Simulation summary

CrNi₅Rh₆ (space group Cmmm, no. 65) by DFT-r2SCAN -> plasma frequency ωp 5.39 eV, root-mean-square Fermi velocity 3.84 ×10⁵ m/s, resistivity–mean free path product (ρλ) 7.34 ×10⁻¹⁶ Ω m², lowest free-carrier plasma energy 5.11 eV, ħω_p (max) 5.61 eV, ρλ product along the best axis 6.89 ×10⁻¹⁶ Ω m²
lammerite (Cu₃(AsO₄)₂) by r2SCAN+U -> saturation magnetization 0.080 T
Zr4SnSiC2 (space group P-6m2) by DFT-r2SCAN -> real part of the dielectric function at 633 nm 2.3, ε″(633 nm) 17
Li₂LaTa₂O₇ (space group I4/mmm, no. 139) by DFT-r2SCAN -> position of the reflectivity dip 480 nm, reflectivity at the dip 5 %